Simulation summary

Compound  Space group  Case  lab value  Functional  Remark  Result
Ta₄Ge₃C  P-43m  -  -  PET-MAD-S 1.6 (machine-learned potential)  -  formation energy per atom 0.64 eV/atom
VMo₂N₃  P-3m1  -  -  PBEsol  -  theoretical density 8.461 g/cc; avg. NN distance rNN 2.102 Å; cell length a 2.795 Å; unit-cell parameter c 16.53 Å
ZrAlN₂  P-3m1  -  -  PET-OMat-S (machine-learned potential)  -  formation energy per atom -1.19 eV/atom
ZrCrN2  P4/mmm  +2.25% biaxial strain in the (001) plane  -  r2SCAN  -  mean density of states in a window of roughly ±0.2 eV centred on EF 0.348 states/eV per atom; average vF 5.555 10⁵ m/s; spin polarization near the Fermi level 47.54 %; maximum local spin moment 3.212 μB; energy difference ΔE with respect to the unstrained lattice 15.21 meV per atom; average in-plane stress (tensile positive) 9.488 GPa
Pb₂WO₅  C2/m  -  -  PET-OMat-S (machine-learned potential)  -  mean atomic volume 18.9 Å^3/atom
NaLiClI  R3m  at 2 GPa  -  PBE  -  cell length a 4.047 Å; unit-cell parameter c 19.89 Å; theoretical density 3.396 g/cc; avg. NN distance rNN 2.774 Å
Hf3ZrTi2N6  P-1  -  -  r2SCAN  -  maximum distance from N to its first-shell neighbors 2.266 Å
Hf3VCN3  I4mm  -1% biaxial strain in the (001) plane  -  PBE  doubtful  mean atomic volume 11.2 Å^3/atom
Pb2ZrTiO6  I4/m  -  -  PBEsol  doubtful  electron effective mass 0.79 m_e
diamond-cubic Ge  Fd-3m  -  shear modulus = 54.5 GPa (isotropic aggregate from single-crystal elastic constants), Young's modulus = 131.6 GPa (isotropic aggregate from single-crystal data), C11 = 129 GPa (cubic, single crystal, 298 K), C12 = 47.9 GPa (diamond, single crystal), C44 = 67.1 GPa (diamond structure)  LAK  -  Hill-averaged shear modulus GH 52.75 GPa; E_VRH 123.8 GPa; elastic modulus C11 116.2 GPa; elastic modulus C12 36.68 GPa; elastic modulus C44 63.73 GPa
Sn₂HfTiO₆  Fm-3m  -  -  LDA  -  directional harmonic mean hole mass ⟨1/mh*⟩⁻¹ 0.348 m_e
Ba₂TiSnO₆  P4/mmm  -3% biaxial strain in the (001) plane  -  LAK  -  calculated minimum direct band gap 3.410 eV
Ge₃Si₅  Pmm2  +1.5% biaxial strain in the (001) plane  -  Tersoff (force field)  -  min. optical phonon freq. at Γ (imag. as negative) 123.3 cm^-1
Hf₃P₂S₃  P-62m  -  -  PBE  -  formation energy per atom -1.13 eV/atom
RuPd2Ni3Si3  Amm2  +3% biaxial strain in the (001) plane  -  PBEsol  -  cell length a 3.724 Å; b 10.31 Å; unit-cell parameter c 5.859 Å; theoretical density 8.475 g/cc; avg. NN distance rNN 2.321 Å; shortest Si–neighbor distance in the first coordination shell 2.244 Å
NbWMo₅  Fmm2  +1.6% uniaxial strain along [001]  -  MS2  -  mean density of states in a window of roughly ±0.2 eV centred on EF 0.502 states/eV per atom